formula; space group; system; functional; remark; result
VZn3; Fm-3m; -; HSE; -; magnetization M 0.63 μB per atom
Ta2Al3Sn; Fmmm; -; optB88-vdW; -; lowest ω_opt(Γ) (< 0 if imaginary) 24.75 1/cm
L11 PtCu; R-3m; -; MACE-MPA-0 (machine-learned potential); -; average volume per atom 14.0 Å³/atom
YBaCuFeO5; P4mm; +2% strain applied along the [001] axis; HSE; not the ground state; largest atomic spin magnetic moment 3.980 Bohr magnetons